Computed values

[rev-vdW-DF2] elimination of one (CH3)3CN ligand from surface-bound Mo((CH3)3CN)2(N(CH3)2)2, leaving Mo((CH3)3CN)(N(CH3)2)2* and (CH3)3CN* on Mo(321) with a 16.2 B/nm² precoverage, 1.67 nm² surface supercell (remark: this method missed its lab check on clean surfaces' barriers; an adsorbed state may be short-lived; the barrier may be far too high, as the path may not begin at the reactant's lowest pose; the surface itself rearranges; only an estimate, as no saddle converged): energy barrier for the surface reaction from the adsorbed initial state = 0.75 eV